[vdW-DF2] rhombohedral AgCu8Se6 [R-3, no. 148], Se-site I, 1 of 12 replaced: average DOS within approximately ±0.4 eV of the Fermi level = 0.511 states/eV per atom
[HSE06] monoclinic Au8Al [C2/m, no. 12]: average DOS within approximately ±0.4 eV of the Fermi level = 0.249 states/eV per atom
[PBEsol] tetragonal Ru4Pt2CoNiAl8 [I4/mmm, no. 139]: average DOS within approximately ±0.4 eV of the Fermi level = 0.386 states/eV per atom, spin polarization around the Fermi energy = -2.15 %, highest spin magnetic moment among all atomic sites = 0.567 μB, enthalpy of mixing ΔH_mix from the P4/mmm end members Ru2PtCoAl4 and Ru2PtNiAl4 = -1.622 meV/atom
[r²SCAN+SOC] tetragonal LaPt2AlSi [P4/nmm, no. 129]: average DOS within approximately ±0.4 eV of the Fermi level = 0.612 states/eV per atom
[r²SCAN+rVV10+SOC] Ta7Nb [I4/mmm]: average DOS within approximately ±0.4 eV of the Fermi level = 1.304 states/eV per atom
[HSE06] monoclinic Y3Cu7Zn2 [C2/m, no. 12], neutral Y vacancy (16-fold site), 36-atom supercell: average DOS within approximately ±0.4 eV of the Fermi level = 0.454 states/eV per atom
[HSE06] FeMoO4 [F-43m], neutral Fe vacancy, 24-atom cell: average DOS within approximately ±0.4 eV of the Fermi level = 0.142 states/eV per atom, spin polarization around the Fermi energy = -100 %, total spin moment m_s of the cell = 14 μB, highest spin magnetic moment among all atomic sites = 3.861 μB
[r²SCAN-L] trigonal Sc3PdAl3Si2 [P31m, no. 157]: average DOS within approximately ±0.4 eV of the Fermi level = 0.433 states/eV per atom